According to r2SCAN+rVV10, O<sub>3</sub> adsorbate on a clean InAs(110) substrate (non-dissociative adsorption, θ = 0.64 nm⁻²) (remark: at best metastable, as a reacted form is lower in r2SCAN+rVV10; a bond of the surface opens) has a minimum O-In distance between adsorbate O and surface In of 2.17 Å, a minimum O-As distance between adsorbate O and surface As of 1.88 Å and a largest O-O bond length change, adsorbed minus free molecule of 0.210 Å.